DFT results

formula	symmetry	system	theory	remark	result
Au1 Fe8	Immm, no. 71	FM spin arrangement	r2SCAN	-	electronic density of states near the Fermi level (within about 0.4 eV) 0.553 states/eV per atom; spin polarization near the Fermi level -54.52 %; maximum site-projected spin moment 2.952 μB
Se6 Sn1 Te2 Zr3	P3m1, no. 156	at p = 4.5 GPa	rev-vdW-DF2	-	electronic density of states near the Fermi level (within about 0.4 eV) 0.312 states/eV per atom
Ag8 Al2 P1	C2/m, no. 12	-	LDA	-	electronic density of states near the Fermi level (within about 0.4 eV) 0.315 states/eV per atom
TiMo2TaS8	P-6m2	+1.6% uniaxial strain along [1-100]	GFN1-xTB (tight binding)	doubtful: it relaxed to a cell whose proportions differ from the given one's by over 8%	electronic density of states near the Fermi level (within about 0.4 eV) 0.466 states/eV per atom; ΔE vs. the undeformed cell 1.736 meV per atom; tension-positive uniaxial stress 1.920 GPa